Simulation summary

When Zr2BrCl3 [P-6m2] is calculated with r²SCAN+rVV10, the effective mass of electrons in the (001) plane is 0.74 m_e and the electron effective mass along c is 1.2 m_e.

When K3Tl2RhO6 [C2/m] is calculated with r2SCAN, the effective mass of electrons at an angle of 2° to the normal of the ab plane is 0.63 m_e, the electron mass 2° off the a-axis is 0.78 m_e and the b-axis electron effective mass is 0.79 m_e.

When FeAs2O4 [P4_2/mbc] is calculated with r²SCAN+U, the effective mass of electrons in the (001) plane is 1.2 m_e and the electron effective mass along c is 0.86 m_e.

When Rb3NdTm2O6 [C2/m] is calculated with r2SCAN, the effective mass of electrons at an angle of 18° to the normal of the (100) plane is 0.60 m_e, the b-axis electron effective mass is 0.61 m_e and the electron effective mass in a direction tilted 18 degrees from the c axis is 0.67 m_e.

We ran r²SCAN+U on Na2LiNi3O6 [P-1] and found that its conduction-band effective mass at 3° from [1−11] is 1.1 m_e, its conduction-band effective mass at 26° from [1−1−1] is 2.6 m_e and its conduction-band effective mass at 19° from [110] is 12 m_e.

When KNaCa2Br6 [R3] is calculated with r²SCAN+rVV10, the effective mass of electrons in the (001) plane is 0.36 m_e and the electron effective mass along c is 0.41 m_e.

We ran r²SCAN+rVV10 on C10H20O6 [P2_1] and found that its b-axis electron effective mass is 0.98 m_e and its conduction-band effective mass along a is 1.2 m_e.

We ran r²SCAN+rVV10 on Cs3PaS8 [I-42m] and found that its effective mass of electrons in the (001) plane is 11 m_e and its electron effective mass along c is 20 m_e.